Computed values

Within PBE0-D3(BJ) on r2SCAN+rVV10 geometries, the reaction Si-O + HF → Si-F + H-O of one molecule with one Si-O bond in Si₃₂C₁₆O₄₈H₃₂ supercell representing OSG (SiCOH) with one CH₂ bridge per three oxygen bridges (at one 1.63 Å bond picked as typical, with the attacked Si bonded to 4 O, and the leaving O to 2 Si at an angle of 144° to the bond) (remark: barely checked against measurements; the glass is a bond-switching model; probably about 0.2 eV too low, to judge by coupled cluster on molecules; the highest of 2 saddles) is found to have a reaction barrier measured from the free molecule and the empty glass of 1.18 eV and an activation energy E_a from the lowest-energy pre-reaction state at the bond of 1.63 eV.

Mn on Ga's site in wurtzite GaN (P63mc) (net spin 4 μB at charge 0 and 5 μB at charge -1) was studied in HISS, where its ΔQ (0/-1) equals 1.24 amu^½ Å and its max. atomic displacement, 0/-1 equals 0.17 Å.

Within PBE0-D3(BJ)//ωB97X-D3(BJ), gaseous PH2Ph (name: phenylphosphine) (remark: not checked against measurements) is found to have a VIE of 9.07 eV and an adiabatic ionisation potential (AIP) of 8.12 eV.

Within LAK on r2SCAN geometries, an In atom (neighbours O at 2.08, 2.08, 2.13, 2.15 and 2.52 Å; nearest metal Ga at 3.14 Å; 2.33 Å from the defect) at an O vacancy (charge +1; the missing O was bonded to 2 In and 1 Ga; nearest metals Ga at 1.7 Å, In at 2.3 Å, In at 2.3 Å, Ga at 3.3 Å and Zn at 3.3 Å) in amorphous InGaZnO₄ with a low mass density of 4.75 g cm⁻³ (remark: not checked against measurements; a learned potential made the glass; the isotropic part lacks core polarization; this form is never the stable one in HSE06) is found to have a ¹¹⁵In hyperfine tensor average (A_xx + A_yy + A_zz)/3 of 299 MHz, a principal ¹¹⁵In hyperfine coupling constant of least magnitude of 293 MHz, an intermediate-magnitude principal value of the ¹¹⁵In hyperfine tensor of 295 MHz and a principal hyperfine parameter A_ii of ¹¹⁵In (largest in magnitude) of 310 MHz.

the formation of the AsH₃⁺/AlCl₂⁻ ion pair in electron collisions with free AlCl₂(AsH₃) molecules was studied in r2SCAN-D4//ωB97X-D3(BJ) (remark: not checked against measurements), where its 0 K thermochemical threshold energy equals 8.07 eV.

The reaction OH(surface) + 1/2 Cl2(g) → Cl(surface) + 1/2 O2(g) + 1/2 H2(g) on hydroxylated rutile SnO2(110), with 4.7 terminal OH and 4.7 bridging OH per nm², after replacing 4.7 OH per nm² by Cl (1.29 nm² cell) was studied in r2SCAN+rVV10 (remark: not checked against measurements; sensitive to the slab's thickness), where its mean differential reaction energy over the range from zero to this coverage equals 1.24 eV.

Within harmonic transition-state theory on optB88-vdW//rev-vdW-DF2, the reaction OH* → H* + O* on Pt(111) (remark: the same calculation in rev-vdW-DF2 missed its lab check on barriers) is found to have a log₁₀ of the forward rate constant k_f (s⁻¹) at 200 °C of 3.7, a log₁₀ of the forward rate constant k_f (s⁻¹) at 300 °C of 5.3, a log₁₀ of the forward rate constant k_f (s⁻¹) at 400 °C of 6.5 and a log10(k_rev/s⁻¹) at 300 °C, per site at unit coverages of 4.7.

NH₂ adlayer/MoSi₂(101̄1) (hexagonal phase, Si-terminated) (1.07 nm² cell) was studied in rev-vdW-DF2 (remark: the surface itself rearranges), where its Φ at 12.2 adsorbates per nm² equals 2.10 eV, its average net Bader charge on each adsorbate at 12.2 nm^-2 equals -0.78 e, its Φ at 13.1 adsorbates per nm² equals 2.60 eV and its average net Bader charge on each adsorbate at 13.1 nm^-2 equals -0.76 e.

A Cl substitutional on O in alpha-Ga₂O₃ (R3̄c) was studied in DD-RSH-CAM, where its minimum Cl–Ga interatomic distance in charge state +1 equals 2.22 Å and its Cl dopant offset from the lattice site at q = +1 equals 0.16 Å.

Within HSE06, Sn-site Al in free-standing 1T-SnS₂ single layer (remark: a lower bound, as the guest's own compounds aren't counted; not checked against measurements) is found to have an E^f(q = 0) at the Sn-rich limit, Al chemical potential set by bulk fcc Al of -0.27 eV and an E^f(q = 0) at the S-rich limit, Al chemical potential set by bulk fcc Al of -1.62 eV.

a freestanding (111)-oriented HfO₂ thin film 8 cation layers thick, cut from the ferroelectric orthorhombic Pca2_1 phase (polar axis c, with 4 H2O taken up on each face per 45 Å² cell) was studied in PBEsol on r2SCAN+rVV10 geometries (remark: not checked against measurements), where its total energy of the corresponding bulk phase relative to the bulk m-phase (P21/c) equals 60.0 meV per cation.

gaseous HfH(NMe2) (name: (dimethylamido)hydridohafnium) was studied in binary-encounter-Bethe (BEB) theory on Hartree-Fock orbitals with an ωB97M-V threshold (remark: not checked against measurements; Hartree-Fock's electronic state may differ from DFT's; the spin-orbit correction may lower a closed shell slightly too much), where its total electron ionization cross section at 50 eV equals 13.5 Å², its total electron ionization cross section at 70 eV equals 13.8 Å², its total electron ionization cross section at 100 eV equals 13.0 Å², its total electron ionization cross section at 200 eV equals 10.1 Å², its total electron ionization cross section at 500 eV equals 5.80 Å² and its total electron ionization cross section at 1000 eV equals 3.49 Å².

Within r2SCAN molecular dynamics, the recoil ejection of SiH2 from the surface of Si(111), with one H on each top Si atom, then modified (added H: 3.5 per nm²) (kick along the outward normal to the group SiH2 as a whole, which has 2 Si-Si bonds to the surface and whose Si lies 0.94 Å below the highest atom, 1.15 nm² cell at 0 K, one trajectory after a recoil of 6.554 eV) is found to have a potential energy gain after 8.37 fs of 0.75 eV, a potential energy gain after 17.48 fs of 2.14 eV, a potential energy gain after 28.77 fs of 3.72 eV, a potential energy gain after 43.73 fs of 4.82 eV, a potential energy gain after 65.55 fs of 5.53 eV and a potential energy gain after 94.15 fs of 5.65 eV.

a tetragonal BaTiO₃(001) film (space group P4mm) between two short-circuited RuO₂-terminated SrRuO₃(001) electrodes (17 cation planes thick, ending in BaO, cubic perovskite SrRuO3 strained to fit the film, abrupt single-domain model, with Ca in place of all the outermost cations at its top interface, polarized toward the top interface, planes counted from the interface that the polarization points away from) was studied in r2SCAN+rVV10 (remark: not checked against measurements), where its layer-averaged cation Bader charge (cation layer 1) equals 1.57 e, its layer-averaged cation Bader charge (cation layer 2) equals 2.29 e, its layer-averaged cation Bader charge (cation layer 3) equals 1.56 e, its layer-averaged cation Bader charge (cation layer 4) equals 2.30 e, its layer-averaged cation Bader charge (cation layer 5) equals 1.56 e and its layer-averaged cation Bader charge (cation layer 6) equals 2.30 e.

the arsenic–cadmium neutral-atom pair in isolation (lowest electronic state found, relative to the separate atoms) was studied in scalar-relativistic r2SCAN (remark: not checked against measurements), where its interatomic potential energy U(r) at r = 1.3 Å equals 45.22 eV, its interatomic potential energy U(r) at r = 1.4 Å equals 29.28 eV, its interatomic potential energy U(r) at r = 1.5 Å equals 19.02 eV, its interatomic potential energy U(r) at r = 1.6 Å equals 12.30 eV, its interatomic potential energy U(r) at r = 1.8 Å equals 4.903 eV and its interatomic potential energy U(r) at r = 2 Å equals 1.706 eV.

hydroxylated MgO(111) with 3.3 of its 13.1 bridging OH groups per nm² replaced by Cl (0.92 nm² cell) was studied in r2SCAN+rVV10 (remark: from a provisional projection), where its initial-state average ICOHP of the back bonds to O left unbroken, for surface Mg that gains 1 added Cl neighbors equals -1.42 eV and its ⟨ICOHP⟩ of intact Mg–O backbonds, after modification, surface Mg with 1 added Cl equals -1.43 eV.